DFT results

| compound | system | method | remark | result |
|---|---|---|---|---|
| the first transition state in the aqueous cleavage of the Si-O bond of Si(OH)3-OSi(NH2)3 (a cluster model of silicon oxynitride) by water (helped by H3PO4) | 3 further explicit waters, etchant at 1 mol/L, associative path; at this point: Si-O forms and 2 H transfers | ωB97M-V/SMD//B3LYP-D4 | - | Wiberg bond index of the Si–O bond to the leaving group 0.56; intrinsic atomic orbital (IAO) charge on the Si center 1.87 e; IAO charge q(O) of the leaving atom -1.02 e; Si-O Wiberg bond order (forming bond) 0.53 |
| first transition state in the aqueous cleavage of the Si-O bond of Si(OH)3-OB(OH)3⁻ (a cluster model of borosilicate glass) by OH⁻ with N(CH3)4⁺ | 3 further explicit waters, etchant at 1 mol/L, its parts already together, associative path; at this point: Si-O forms and H transfer | ωB97M-V/SMD//B3LYP-D4 | - | Wiberg bond index of the Si–O bond to the leaving group 0.76; intrinsic atomic orbital (IAO) charge on the Si center 1.86 e; IAO charge q(O) of the leaving atom -0.91 e; Si-O Wiberg bond order (forming bond) 0.24 |
| first transition state in the aqueous cleavage of the Si-O bond of SiF3-OGa(OH)2(H2O) (a cluster model of a silicate of Ga) by acid hydrolysis with H3O⁺ | 3 further explicit waters, etchant at 1 mol/L, associative path; at this point: Si-O forms | ωB97M-V/SMD//B3LYP-D4 | - | Wiberg bond index of the Si–O bond to the leaving group 0.88; intrinsic atomic orbital (IAO) charge on the Si center 2.06 e; IAO charge q(O) of the leaving atom -1.01 e; Si-O Wiberg bond order (forming bond) 0.14 |
| third transition state in the aqueous cleavage of the Si-O bond of Si(OH)3-OAs(OH)2 (a cluster model of arsenic-doped oxide) by HF with HCl | 3 further explicit waters, etchant at 1 mol/L, its parts already together, associative path; at this point: H transfer | ωB97M-V/SMD//B3LYP-D4 | - | Wiberg bond index of the Si–O bond to the leaving group 0.42; intrinsic atomic orbital (IAO) charge on the Si center 1.94 e; IAO charge q(O) of the leaving atom -0.78 e |
| intermediate in the aqueous cleavage of the Si-O bond of Si(CH3)(OH)2-OSiH3 (a cluster model of a low-k organosilicate) by HF | no further explicit waters, etchant at 1 mol/L, associative path; at this point: adduct | ωB97M-V/SMD//B3LYP-D4 | - | Wiberg bond index of the Si–O bond to the leaving group 0.58; intrinsic atomic orbital (IAO) charge on the Si center 1.86 e; IAO charge q(O) of the leaving atom -1.05 e; new-bond Si–F Wiberg index 0.49 |
| TS3 (aq.) for breaking the Si-O bond of cluster SiF3-OSiH3 (modelling SiO2) with H2O2, its O-O bond intact | 3 further explicit waters, etchant at 1 mol/L, associative path; at this point: Si-O forms and H transfer | ωB97M-V/SMD//B3LYP-D4 | - | Wiberg bond index of the Si–O bond to the leaving group 0.49; intrinsic atomic orbital (IAO) charge on the Si center 1.97 e; IAO charge q(O) of the leaving atom -0.91 e; Si-O Wiberg bond order (forming bond) 0.17 |
| intermediate in the aqueous cleavage of the Si-O bond of SiF3-OPO(OH)2 (a cluster model of phosphosilicate glass) by H3PO4 | 3 further explicit waters, etchant at 1 mol/L, associative path; at this point: adduct | ωB97M-V/SMD//B3LYP-D4 | - | Wiberg bond index of the Si–O bond to the leaving group 0.52; intrinsic atomic orbital (IAO) charge on the Si center 2.04 e; IAO charge q(O) of the leaving atom -0.98 e |
| first transition state in the aqueous cleavage of the Si-O bond of Si(NH2)3-OSiH3 (a cluster model of silicon oxynitride) by HF with H3PO4 | 3 further explicit waters, etchant at 1 mol/L, its parts already together, associative path; at this point: Si-F forms and H transfer | ωB97M-V/SMD//B3LYP-D4 | - | Wiberg bond index of the Si–O bond to the leaving group 0.71; intrinsic atomic orbital (IAO) charge on the Si center 1.82 e; IAO charge q(O) of the leaving atom -1.02 e; Si-F Wiberg bond order (forming bond) 0.13 |
| second transition state in the aqueous cleavage of the Si-O bond of Si(OSiH3)2(O⁻)-OSiH3 (a cluster model of SiO2 in an alkali) by HF2⁻ | 3 further explicit waters, etchant at 1 mol/L, associative path; at this point: Si-O breaks | ωB97M-V/SMD//B3LYP-D4 | continuum solvation is poor at so high a charge | Wiberg bond index of the Si–O bond to the leaving group 0.18; intrinsic atomic orbital (IAO) charge on the Si center 1.94 e; IAO charge q(O) of the leaving atom -1.05 e |
| the first intermediate in the aqueous cleavage of the Si-O bond of Si(OH)3-OSi(OH)2F (a cluster model of SiO2) by acid hydrolysis with H3O⁺ | 3 further explicit waters, etchant at 1 mol/L, associative path; at this point: adduct | ωB97M-V/SMD//B3LYP-D4 | - | Wiberg bond index of the Si–O bond to the leaving group 0.66; intrinsic atomic orbital (IAO) charge on the Si center 1.91 e; IAO charge q(O) of the leaving atom -1.02 e |
| the fourth transition state in the aqueous cleavage of the Si-O bond of Si(NH2)3-OSiH3 (a cluster model of silicon oxynitride) by F⁻ with NH4⁺ | 3 further explicit waters, etchant at 1 mol/L, its parts already together, associative path; at this point: Si-O breaks | ωB97M-V/SMD//B3LYP-D4 | - | Wiberg bond index of the Si–O bond to the leaving group 0.09; intrinsic atomic orbital (IAO) charge on the Si center 1.84 e; IAO charge q(O) of the leaving atom -1.05 e |
| third transition state (TS3) on the pathway in which HF2⁻ attacks Si(OSiH3)F2-OSiH3 (a cluster representing SiO2) in water and cleaves its Si–O bond | no further explicit waters, etchant at 1 mol/L, associative path; at this point: Si-O breaks | ωB97M-V/SMD//B3LYP-D4 | - | Wiberg bond index of the Si–O bond to the leaving group 0.05; intrinsic atomic orbital (IAO) charge on the Si center 2.02 e; IAO charge q(O) of the leaving atom -0.89 e |
| fourth transition state in the aqueous cleavage of the Si-O bond of SiF3-OAl(OH)3⁻ (a cluster model of a silicate of Al) by HF with H3O⁺ | 3 further explicit waters, etchant at 1 mol/L, its parts already together, associative path; at this point: H transfer | ωB97M-V/SMD//B3LYP-D4 | - | Wiberg bond index of the Si–O bond to the leaving group 0.47; intrinsic atomic orbital (IAO) charge on the Si center 1.99 e; IAO charge q(O) of the leaving atom -0.85 e |